Calculated properties

| crystal | space group | case | functional | remark | result |
|---|---|---|---|---|---|
| A15 W | - | substitutional silver (14-fold site), with 3.12% silver | DFT-r2SCAN | - | D(E) averaged from about 0.4 eV below to about 0.4 eV above EF 0.426 states/eV per atom |
| Sr3Ca5LuAs6 | C2/m, no. 12 | distant dopant pair | DFT-HSE06 | - | theoretical largest gap near EF 2.166 eV |
| BaYCo4P4 | P4/mmm, no. 123 | neutral interstitial nitrogen atom, supercell of 40 atoms | DFT-PBEsol | - | D(E) averaged from about 0.4 eV below to about 0.4 eV above EF 0.691 states/eV per atom; spin polarisation near the Fermi level 7.24 %; total spin magnetic moment of the cell 3.138 μ_B; maximum atom-resolved spin moment 0.216 μ_B |
| Sc2FeAg | P4/mmm | (110) surface, 8.8 Å film | HISS+SOC | doubtful | work function 3.69 eV |